Co8Fe7Sb in Pm-3m, #221
functional: DFT (r2SCAN)
formation energy: -0.14 eV per atom

Mo3InF12 in P21/c, #14
functional: DFT (r2SCAN)
magnetic moment: 0.00 μB per atom

InSc2Te5 in C2/m, #12, no spin
functional: r2SCAN+rVV10
density: 5.64 g/cm³
cohesive energy: 3.91 eV/atom
states at Fermi level: 0.176 per eV per atom

WRu2O6 in P-421m, #113, (110) slab
functional: DFT (r2SCAN)
surface energy: 1.48 J/m²

Cu2O(SeO4) in C2/c
functional: r2SCAN+U+rVV10
bulk modulus: 111 GPa

Sn2SrSb2 in R-3m, #166
functional: r2SCAN+rVV10
density: 5.88 g/cm³
energy above competing phases: -7 meV/atom
cohesive energy: 3.40 eV/atom
states at Fermi level: 0.03 per eV per atom

GeB2Se5 in Pmmn, #59
functional: r2SCAN+rVV10
density: 4.55 g/cm³
energy above competing phases: 42 meV/atom
cohesive energy: 3.97 eV/atom

magnesium orthogermanate in Imma, #74, no spin
functional: DFT (r2SCAN)
density: 4.29 g/cm³
cohesive energy: 5.23 eV/atom
measured: Mg2GeO4 (olivine, Pnma): density = 4.018 g/cm³ (298 K)

Sr2TaP2 in Pmc21
functional: DFT (r2SCAN)
density: 5.49 g/cm³
energy above competing phases: 113 meV/atom
cohesive energy: 4.69 eV/atom
states at Fermi level: 0.24 per eV per atom

AlGaO3 in R-3, #148
functional: r2SCAN, from the elastic constants
longitudinal sound speed of a polycrystal: 8.83 km/s
shear sound speed of a polycrystal: 4.89 km/s
Debye temperature from the elastic constants: 775 K

1T-vanadium diselenide in P-3m1, #164
functional: r2SCAN+rVV10
volume: 20.6 Å³ per atom

ScMnMg3N4 in Cm, #8
functional: DFT (r2SCAN)
magnetic moment: 0.00 μB per atom

Ba5CAs2 in P-1
functional: DFT (r2SCAN)
remark: the magnetic order is undecided
magnetic moment: 0.00 μB per atom

Ni3Fe3Sb4 in C2/m, #12
functional: r2SCAN+rVV10
remark: the magnetic order is undecided
magnetic moment: 0.77 μB per atom

CuCr5S8 in I-4m2
functional: DFT (r2SCAN)
density: 3.91 g/cm³
energy above competing phases: 15 meV/atom
cohesive energy: 4.17 eV/atom
states at Fermi level: 0.29 per eV per atom

In2CoCuSe5 in P1, #1
functional: r2SCAN+rVV10
volume: 23.1 Å³ per atom